Calculated properties

- (110) MgF₂, ligand transfer F* + GaCl3 → Cl* + GaFCl2, which hands Cl to a top Mg atom (originally bonded to 5 F), in-plane supercell area: 1.58 nm2: r2SCAN+rVV10 (remark: not checked against measurements) adsorption energy before reaction (negative if bound) -1.84 eV
- Zr in place of one Rh atom 4.5 Å below the stepped Rh(211) surface: rev-vdW-DF2 height of Zr relative to the top atomic plane of the clean surface -4.52 Å, off-centre displacement of the zirconium atom 0.03 Å, nearest-neighbor Zr–Rh distance 2.72 Å, partial charge on Zr from Bader analysis 1.56 e, maximum displacement of the host atoms 0.09 Å